Formula	Theory	Remark	φ_Bn [eV]	φ_Bp [eV]
Fm-3m PtIn2(111) on F-43m BeS(111)B	r²SCAN+rVV10 with HSE06 band edges	this method failed a lab check: a barrier's change between two metals on one substrate	1.97	2.11
hexagonal ThNi₂(101̄1) on an orthorhombic AlGaN₂(010) [wurtzite (10-10)] substrate	r²SCAN+rVV10 with HSE06 band edges	this method failed a lab check: a barrier's change between two metals on one substrate	1.95	2.44
tetragonal RuO₂(101) on a monoclinic SrNb₂O₆(101) substrate	r²SCAN+rVV10 with HSE06 band edges	this method failed a lab check: a barrier's change between two metals on one substrate	1.45	3.06
rhombohedral PtCoO₂(0001) on a cubic GaP(111)B substrate	r²SCAN+rVV10 with HSE06 band edges	this method failed a lab check: a barrier's change between two metals on one substrate	1.27	0.945